KLiAgVO4 [I-4, No. 82] was studied in PBEsol+U (remark: doubtful: it includes the strain energy of another functional's geometry), where its energy of mixing from KAg2VO4 and KLi2VO4 in the I-42m structure equals -17.02 meV/atom.